With r2SCAN, we obtain for cubic Sc<sub>3</sub>In a DOS at E<sub>F</sub> of 0.60 per eV per atom.
Calculations on EuAmV<sub>2</sub>O<sub>8</sub> (I-4m2, #119) with r2SCAN yield a DOS at E<sub>F</sub> of 0.78 per eV per atom.
With r2SCAN, we obtain for CrAu<sub>5</sub> (Cmmm, #65) a DOS at E<sub>F</sub> of 0.25 per eV per atom.
With r2SCAN, we obtain for Zr<sub>2</sub>NiGe (P2<sub>1</sub>/m, #11) a DOS at E<sub>F</sub> of 0.79 per eV per atom.
With r2SCAN, we obtain for V2W2Al (C2/m) a DOS at E<sub>F</sub> of 0.57 per eV per atom.
Calculations on V2CrNi (P4/mmm) with r2SCAN yield a DOS at E<sub>F</sub> of 0.53 per eV per atom.
Calculations on Ni<sub>6</sub>Co<sub>3</sub>S<sub>8</sub> (Imm2, #44) with r2SCAN yield a DOS at E<sub>F</sub> of 0.63 per eV per atom.
Calculations on Er (P63/mmc) with r2SCAN yield a DOS at E<sub>F</sub> of 0.85 per eV per atom.
Calculations on Pd5Te7 (C2/m) with r2SCAN yield a DOS at E<sub>F</sub> of 0.51 per eV per atom.
Calculations on LaRh<sub>2</sub>Sb (Pnma, #62) with r2SCAN yield a DOS at E<sub>F</sub> of 0.49 per eV per atom.
With r²SCAN+U, we obtain for CrRhO<sub>4</sub> (Cmmm, #65) a DOS at E<sub>F</sub> of 0.19 per eV per atom.
Calculations on Zr<sub>3</sub>Ir<sub>2</sub>PdZn<sub>3</sub> (P-62m, #189) with r2SCAN yield a DOS at E<sub>F</sub> of 0.63 per eV per atom.
With r2SCAN, we obtain for Gd<sub>3</sub>Pt<sub>4</sub> (R-3, #148) a DOS at E<sub>F</sub> of 0.36 per eV per atom.
With r2SCAN, we obtain for Na2Cr2PaS6 (C2/m) a DOS at E<sub>F</sub> of 0.39 per eV per atom.
With r2SCAN, we obtain for Sc<sub>2</sub>Hf<sub>2</sub>Zr (R-3m, #166) a DOS at E<sub>F</sub> of 1.26 per eV per atom.
Calculations on SrPd<sub>2</sub>Ge<sub>2</sub> (I4/mmm, #139) with r2SCAN yield a DOS at E<sub>F</sub> of 0.53 per eV per atom.